First-principles data

Sn3Bi3Sb (No. 2) | r2SCAN+rVV10 | Sn 5s orbital occupancy per atom 1.6 | band center ε_5s − EF of occupied Sn states -6.94 eV | Sn 5p orbital occupancy per atom 2.4 | band center ε_5p − EF of occupied Sn states -3.04 eV | Bi 6s orbital occupancy per atom 1.8 | band center ε_6s − EF of occupied Bi states -10.88 eV
Sr2La2CuMnO8 (No. 47) | r2SCAN+U | La 5d orbital occupancy per atom 1.2 | band center ε_5d − EF of occupied La states -3.75 eV | La 4f orbital occupancy per atom 0.2 | band center ε_4f − EF of occupied La states -2.96 eV | Cu 3d orbital occupancy per atom 9.0 | band center ε_3d − EF of occupied Cu states -5.06 eV
Y3Pd2Ge3 (Cmcm) | DFT (r2SCAN) | Y 4d orbital occupancy per atom 2.0 | band center ε_4d − EF of occupied Y states -2.51 eV | Pd 4d orbital occupancy per atom 9.2 | band center ε_4d − EF of occupied Pd states -3.62 eV | Ge 4s orbital occupancy per atom 1.4 | band center ε_4s − EF of occupied Ge states -8.87 eV
La3BiSn4O14 (No. 166) | DFT (r2SCAN) | Bi 6p orbital occupancy per atom 1.2 | centroid of the occupied Bi 6p PDOS (E_VBM = 0) -3.16 eV | Sn 5s orbital occupancy per atom 0.7 | centroid of the occupied Sn 5s PDOS (E_VBM = 0) -5.89 eV | Sn 5p orbital occupancy per atom 0.9 | centroid of the occupied Sn 5p PDOS (E_VBM = 0) -3.29 eV
Ca2CoNi3Ge4 (No. 115) | DFT (r2SCAN) | Co 3d orbital occupancy per atom 7.9 | band center ε_3d − EF of occupied Co states -2.03 eV | Ni 3d orbital occupancy per atom 8.9 | band center ε_3d − EF of occupied Ni states -2.07 eV | Ge 4s orbital occupancy per atom 1.5 | band center ε_4s − EF of occupied Ge states -8.97 eV
Ca6AgGa2 (No. 136) | DFT (r2SCAN) | Ag 4d orbital occupancy per atom 9.9 | band center ε_4d − EF of occupied Ag states -5.39 eV | Ga 4s orbital occupancy per atom 1.7 | band center ε_4s − EF of occupied Ga states -5.74 eV | Ga 4p orbital occupancy per atom 3.7 | band center ε_4p − EF of occupied Ga states -1.20 eV
Zr2CuAs3 (No. 115) | DFT (r2SCAN) | Zr 4d orbital occupancy per atom 3.0 | band center ε_4d − EF of occupied Zr states -2.64 eV | Cu 3d orbital occupancy per atom 9.7 | band center ε_3d − EF of occupied Cu states -3.07 eV | As 4s orbital occupancy per atom 1.6 | band center ε_4s − EF of occupied As states -10.89 eV
FrVOF3 (No. 55) | r2SCAN+U | V 3d orbital occupancy per atom 2.9 | centroid of the occupied V 3d PDOS (E_VBM = 0) -3.21 eV | O 2p orbital occupancy per atom 4.6 | centroid of the occupied O 2p PDOS (E_VBM = 0) -3.04 eV | F 2p orbital occupancy per atom 5.7 | centroid of the occupied F 2p PDOS (E_VBM = 0) -4.37 eV
C12H8CdI2N2 (No. 15) | r2SCAN+rVV10 | C 2p orbital occupancy per atom 2.7 | centroid of the occupied C 2p PDOS (E_VBM = 0) -5.27 eV | I 5p orbital occupancy per atom 5.6 | centroid of the occupied I 5p PDOS (E_VBM = 0) -0.88 eV
Fr2WI6 (No. 225) | r2SCAN+U+rVV10 | W 5d orbital occupancy per atom 4.5 | centroid of the occupied W 5d PDOS (E_VBM = 0) -2.92 eV | I 5p orbital occupancy per atom 5.4 | centroid of the occupied I 5p PDOS (E_VBM = 0) -1.52 eV
BaAl2Ge2 (I4/mmm) | DFT (r2SCAN) | Ba 5p orbital occupancy per atom 6.0 | band center ε_5p − EF of occupied Ba states -14.16 eV | Al 3p orbital occupancy per atom 1.9 | band center ε_3p − EF of occupied Al states -4.90 eV | Ge 4s orbital occupancy per atom 1.4 | band center ε_4s − EF of occupied Ge states -8.06 eV
C11H16Cl2N2OPd (C2) | r2SCAN+rVV10 | C 2p orbital occupancy per atom 2.8 | centroid of the occupied C 2p PDOS (E_VBM = 0) -5.10 eV | O 2p orbital occupancy per atom 4.4 | centroid of the occupied O 2p PDOS (E_VBM = 0) -4.02 eV | Cl 3p orbital occupancy per atom 5.5 | centroid of the occupied Cl 3p PDOS (E_VBM = 0) -1.81 eV
CH6BeBr3P (No. 7) | r2SCAN+rVV10 | C 2p orbital occupancy per atom 3.5 | P 3p orbital occupancy per atom 2.9 | H 1s orbital occupancy per atom 0.8 | centroid of the occupied H 1s PDOS (E_VBM = 0) -5.37 eV | Br 4p orbital occupancy per atom 5.4 | centroid of the occupied Br 4p PDOS (E_VBM = 0) -1.17 eV
La3Cu4Ga7 (No. 12) | DFT (r2SCAN) | Ga 4s orbital occupancy per atom 1.1 | band center ε_4s − EF of occupied Ga states -6.28 eV | Ga 4p orbital occupancy per atom 2.2 | band center ε_4p − EF of occupied Ga states -2.79 eV
Ta6Nb3Zn (No. 11) | DFT (r2SCAN) | Ta 5d orbital occupancy per atom 4.0 | band center ε_5d − EF of occupied Ta states -1.80 eV | Nb 4d orbital occupancy per atom 4.4 | band center ε_4d − EF of occupied Nb states -1.82 eV | Zn 3d orbital occupancy per atom 9.9 | band center ε_3d − EF of occupied Zn states -7.21 eV
Sc6C2SeS3 (C2/m) | DFT (r2SCAN) | Sc 3d orbital occupancy per atom 1.8 | C 2p orbital occupancy per atom 3.5 | band center ε_2p − EF of occupied C states -2.48 eV | Se 4p orbital occupancy per atom 4.7 | band center ε_4p − EF of occupied Se states -4.93 eV | S 3p orbital occupancy per atom 4.8
Ca2Pd4ZnSn3 (No. 115) | DFT (r2SCAN) | Pd 4d orbital occupancy per atom 9.4 | band center ε_4d − EF of occupied Pd states -3.34 eV | Zn 3d orbital occupancy per atom 10 | band center ε_3d − EF of occupied Zn states -7.36 eV | Sn 5s orbital occupancy per atom 1.5 | band center ε_5s − EF of occupied Sn states -7.70 eV
Ba2Sr2Bi2S (No. 139) | r2SCAN+rVV10 | S 3p orbital occupancy per atom 5.4 | centroid of the occupied S 3p PDOS (E_VBM = 0) -3.51 eV
La4CS3 (P2/c) | DFT (r2SCAN) | La 5d orbital occupancy per atom 1.9 | La 4f orbital occupancy per atom 0.2 | band center ε_4f − EF of occupied La states -2.50 eV | C 2p orbital occupancy per atom 3.2 | band center ε_2p − EF of occupied C states -1.59 eV | S 3p orbital occupancy per atom 4.6
KTcBrCl6 (C2) | r2SCAN+rVV10 | K 3p orbital occupancy per atom 6.0 | centroid of the occupied K 3p PDOS (E_VBM = 0) -12.24 eV | Tc 4d orbital occupancy per atom 5.1 | centroid of the occupied Tc 4d PDOS (E_VBM = 0) -2.84 eV | Br 4p orbital occupancy per atom 4.9 | centroid of the occupied Br 4p PDOS (E_VBM = 0) -1.96 eV
Pd7GaGe2 (No. 139) | DFT (r2SCAN) | Pd 4d orbital occupancy per atom 9.3 | band center ε_4d − EF of occupied Pd states -3.28 eV | Ga 4s orbital occupancy per atom 1.2 | band center ε_4s − EF of occupied Ga states -6.73 eV | Ga 4p orbital occupancy per atom 2.0 | band center ε_4p − EF of occupied Ga states -3.85 eV
Ba2Pt3AgZn4 (No. 115) | DFT (r2SCAN) | Ba 5p orbital occupancy per atom 6.0 | band center ε_5p − EF of occupied Ba states -13.49 eV | Pt 5d orbital occupancy per atom 9.5 | band center ε_5d − EF of occupied Pt states -2.92 eV | Ag 4d orbital occupancy per atom 9.9 | band center ε_4d − EF of occupied Ag states -5.29 eV
MgPd2Ga5 (Immm) | DFT (r2SCAN) | Pd 4d orbital occupancy per atom 9.3 | band center ε_4d − EF of occupied Pd states -3.96 eV | Ga 4s orbital occupancy per atom 1.1 | band center ε_4s − EF of occupied Ga states -6.50 eV | Ga 4p orbital occupancy per atom 2.1 | band center ε_4p − EF of occupied Ga states -4.10 eV
C2H5CuO4P (No. 14) | r2SCAN+rVV10 | P 3p orbital occupancy per atom 1.3 | centroid of the occupied P 3p PDOS (E_VBM = 0) -5.70 eV | O 2p orbital occupancy per atom 5.1 | centroid of the occupied O 2p PDOS (E_VBM = 0) -3.74 eV
Sr2ZnSnN (No. 11) | r2SCAN+rVV10 | Zn 3d orbital occupancy per atom 9.9 | band center ε_3d − EF of occupied Zn states -6.94 eV | Sn 5s orbital occupancy per atom 1.7 | band center ε_5s − EF of occupied Sn states -6.61 eV | Sn 5p orbital occupancy per atom 3.8 | band center ε_5p − EF of occupied Sn states -1.13 eV
PaCuPO (P4/nmm) | DFT (r2SCAN) | Pa 6d orbital occupancy per atom 2.1 | band center ε_6d − EF of occupied Pa states -5.42 eV | Pa 5f orbital occupancy per atom 1.8 | band center ε_5f − EF of occupied Pa states -2.12 eV | Cu 3d orbital occupancy per atom 9.7 | band center ε_3d − EF of occupied Cu states -3.99 eV
TiCrRuGa (No. 216) | DFT (r2SCAN) | Ti 3d orbital occupancy per atom 2.9 | band center ε_3d − EF of occupied Ti states -2.44 eV | Cr 3d orbital occupancy per atom 5.0 | band center ε_3d − EF of occupied Cr states -2.70 eV | Ru 4d orbital occupancy per atom 7.4 | band center ε_4d − EF of occupied Ru states -2.85 eV
Y6BiSb2Te3 (No. 12) | r2SCAN+rVV10 | Y 4d orbital occupancy per atom 2.1 | Bi 6s orbital occupancy per atom 1.6 | band center ε_6s − EF of occupied Bi states -11.58 eV | Bi 6p orbital occupancy per atom 3.9 | band center ε_6p − EF of occupied Bi states -2.95 eV | Sb 5s orbital occupancy per atom 1.5
NSe2Cl3 (No. 14) | r2SCAN+rVV10 | N 2p orbital occupancy per atom 3.4 | centroid of the occupied N 2p PDOS (E_VBM = 0) -3.86 eV | Se 4p orbital occupancy per atom 3.0 | centroid of the occupied Se 4p PDOS (E_VBM = 0) -4.04 eV | Cl 3p orbital occupancy per atom 5.3 | centroid of the occupied Cl 3p PDOS (E_VBM = 0) -2.34 eV
ZnCoF4 (No. 14) | r2SCAN+U | Zn 3d orbital occupancy per atom 10 | centroid of the occupied Zn 3d PDOS (E_VBM = 0) -4.01 eV | Co 3d orbital occupancy per atom 7.1 | centroid of the occupied Co 3d PDOS (E_VBM = 0) -2.08 eV | F 2p orbital occupancy per atom 5.8 | centroid of the occupied F 2p PDOS (E_VBM = 0) -4.07 eV
Rb2Au2ZrTe4 (No. 21) | r2SCAN+rVV10 | Te 5s orbital occupancy per atom 1.8 | centroid of the occupied Te 5s PDOS (E_VBM = 0) -11.06 eV | Te 5p orbital occupancy per atom 4.7 | centroid of the occupied Te 5p PDOS (E_VBM = 0) -2.45 eV
LuCr4Al8 (I4/mmm) | DFT (r2SCAN) | Lu 5d orbital occupancy per atom 2.3 | band center ε_5d − EF of occupied Lu states -2.56 eV | Lu 4f orbital occupancy per atom 14 | band center ε_4f − EF of occupied Lu states -5.20 eV | Cr 3d orbital occupancy per atom 5.1 | band center ε_3d − EF of occupied Cr states -2.47 eV